r2SCAN meta-GGA predicts that GaNiTa4 (#124) has a states at the Fermi level of 0.50 per eV per atom.